With transition-state theory on r2SCAN+rVV10, we obtain for the reaction [C2F3O2]* + MoO2Cl2 → Cl* + [C2F3O2]MoO2Cl* at a full inhibitor layer of CF3COOH (bound by CF3COOH → C2O2F3* + ½ H2; 5.6 per nm²), less one molecule per cell, on clean TiN (100) facet (1.78 nm² surface unit cell, gas-phase pressure of 10 Pa) (remark: not checked against measurements; an unconfirmed saddle; with estimated vibrations) a Arrhenius activation energy of the reaction from the adsorbed state (400 °C) of 3.34 eV, a log10 of the prefactor of the reaction from the adsorbed state in s⁻¹ (400 °C) of 13.2, a log10 of the rate constant of the reaction from the adsorbed state in s⁻¹ (400 °C) of -11.8, a log10 of the reverse rate constant in s⁻¹ (400 °C) of 8.3 and a log10 of the forward rate per site in s⁻¹, ignoring the reverse reaction (400 °C) of -12.0. With rev-vdW-DF2, we obtain for decomposition of adsorbed Ni(C₂H₅)Cl to adsorbed NiCl and adsorbed C₂H₅ on Al/Ni-terminated NiAl(110) a Ni-C distance in the transition state (breaking bond) of 2.84 Å, a magnitude of the transition state's imaginary frequency (rigid slab) of 6 cm-1, a net Bader charge on the adsorbate in the transition state of -1.54 e and a zero-point correction to the forward barrier of -0.01 eV.